First-principles data

Formula, Space group, Theory, Computed minimum direct energy gap [eV], Computed band gap including spin-orbit coupling [eV], Calculated density [g cm⁻³], Energy above the convex hull of competing phases [meV per atom], expt.
Ruddlesden-Popper Ba2SnO4, I4/mmm, HSEsol, 5.00, 4.60, 6.83, -30, "Ba2SnO4 (I4/mmm): density = 6.4 g/cm³ (nanostructure, experimental, nanocrystalline powder, hydrostatic in toluene)"